Crystal & Symmetry & Case & Method & Remark & Result & experiment \\
\hline
AlHf$_{2}$N MAX phase & P6$_{3}$/mmc, #194 & spin-restricted & DFT (r2SCAN) & - & ρ 10.57 g/cc; atomisation energy per atom 6.45 eV/atom; density of states at the Fermi energy 0.319 per eV per atom & - \\
(11$\bar{2}$0) CaNi$_{5}$ surface & P6/mmm, #191 & spin-restricted & DFT (r2SCAN) & - & electron work function 3.87 eV & - \\
Mn$_{3}$O$_{4}$ & I4$_{1}$/amd, #141 & - & r2SCAN+U+rVV10 & - & ρ 4.85 g/cc; E$_{hull}$ (compound itself excluded from the hull) -50 meV atom⁻¹ & density = 4.86 g/cm³ (hausmannite) \\
Na2SnBi & Pbcm & element: Bi & r2SCAN, with a core hole & - & mean Bi 4f7/2 BE (with core hole) 156.73 eV; maximum Bi 4f7/2 BE difference between sites 0.00 eV & - \\
(112) AsPd$_{5}$Tl surface & P4/mmm, #123 & - & DFT (r2SCAN) & - & surface energy γ 1.17 J m⁻² & - \\
B$_{2}$O$_{6}$Sr$_{3}$ & R$\bar{3}$c, #167 & - & hybrid DFT (HSE06) & - & calculated lowest direct bandgap 6.32 eV; calculated band-gap energy (incl. SOC) 6.29 eV & - \\
Bi$_{8}$LaLu$_{7}$O$_{32}$ & I4, #79 & - & B3LYP & - & total magnetic moment per atom 0.00 μ_B/atom & - \\
orthorhombic KDyZnO$_{3}$ & Cmcm, no. 63 & - & hybrid DFT (HSE06) & - & E$_{form}$ -2.30 eV/atom & - \\
CaCe$_{2}$N$_{5}$P & I4/mcm, #140 & - & DFT (r2SCAN) & - & cell volume per atom 13.0 Å^3/atom & - \\
(110) OSc$_{2}$Zr surface & Cmmm, #65 & - & DFT (r2SCAN) & - & surface energy γ 1.60 J m⁻² & - \\
L-FOSb & - & - & DFT (r2SCAN) & - & E$_{form}$ -1.91 eV/atom & - \\
IrPt$_{2}$Sc$_{4}$ & R$\bar{3}$m, #166 & - & DFT (r2SCAN) & - & ρ 9.43 g/cc; E$_{hull}$ (compound itself excluded from the hull) -17 meV atom⁻¹; atomisation energy per atom 6.09 eV/atom; density of states at the Fermi energy 0.37 per eV per atom & - \\
Ti6BAs2 & P-62m & - & DFT (r2SCAN) & - & shear modulus G 105 GPa; tensile modulus 257 GPa & - \\
CaO$_{6}$Ta$_{2}$ & P$\bar{3}$1m, #162 & - & r2SCAN+rVV10 & - & total magnetic moment per atom 0.00 μ_B/atom & - \\
SrIn2P2 & P63/mmc & (10-11) surface & DFT (r2SCAN) & may be polar & surface energy γ 0.81 J m⁻² & - \\
G-La$_{2}$O$_{7}$Si$_{2}$ & P2$_{1}$/c, #14 & - & r2SCAN+rVV10 & - & bulk modulus 90 GPa & - \\
SiTe$_{3}$ & P2$_{1}$/c, #14 & - & DFT (r2SCAN) & - & ion-clamped dielectric constant (r²SCAN) 6.36 & - \\
Cu2ZnSiTe2S2 & C2 & face: (3 0 -1) & a search for surface states (r2SCAN) & - & calculated E$_{g}$(surface) 0.43 eV & - \\
BCdGaO$_{4}$ & I$\bar{4}$, #82 & - & DFT (r2SCAN) & - & shear modulus G 51 GPa; tensile modulus 137 GPa & - \\
BrClLi$_{2}$ & R$\bar{3}$m, #166 & - & DFT (r2SCAN) & - & ρ 2.88 g/cc; E$_{hull}$ (compound itself excluded from the hull) 14 meV atom⁻¹; atomisation energy per atom 3.34 eV/atom & - \\
Fe5Zn4 & I4/mmm & (301) surface & DFT (r2SCAN) & - & surface energy γ 1.69 J m⁻² & - \\
As$_{2}$HfTi$_{3}$ & I4mm, #107 & - & DFT (r2SCAN) & - & ρ 7.83 g/cc; E$_{hull}$ (compound itself excluded from the hull) 15 meV atom⁻¹; density of states at the Fermi energy 0.50 per eV per atom & - \\
In$_{3}$Pb$_{3}$Tb$_{2}$ & Pmmm, #47 & - & r2SCAN+rVV10 & - & ρ 10.22 g/cc; E$_{hull}$ (compound itself excluded from the hull) 12 meV atom⁻¹; density of states at the Fermi energy 0.40 per eV per atom & - \\
C$_{2}$CsN$_{3}$ & P6$_{3}$/m, #176 & - & DFT (r2SCAN) & - & cell volume per atom 22.7 Å^3/atom & - \\